DFT results

single S-for-Si substitution 0.5 Å deep in the Si/Ti-terminated C54-TiSi$_2$(131) slab, indices refer to a cell with a < b < c
functional: BEEF-vdW on rescaled rev-vdW-DF2 geometries
remark: the same calculation in rev-vdW-DF2 missed its lab check on pure metals; run without spin, though it may be magnetic
substitution energy of S for Si (S referenced to gas-phase H$_2$S minus H$_2$, Si to solid Si): -0.67 eV
segregation energy E$_{seg}$ with respect to the same type of site at a depth of 4.6 Å (negative if this site is favoured): -0.64 eV